r²SCAN+rVV10 predicts that Rh substituting for As (Rh_As) in As2Se3 (C2/m) (4i site, CN = 6 (Se), mean d = 2.68 Å) (remark: this charge state isn't settled) has a shortest Rh–Se separation, defect charge -2 of 2.48 Å and a displacement of Rh from the lattice site in charge state -2 of 0.22 Å.